Compound & Space group & Theory & Remark & Heat of formation [eV per atom] \\
\hline
Mg4AuCu & I422 & HSE06 & doubtful: it includes the strain energy of another functional's geometry & -0.3 \\
Ta2WMo2 & I4mm & HSE06 & doubtful: it includes the strain energy of another functional's geometry & -0.2 \\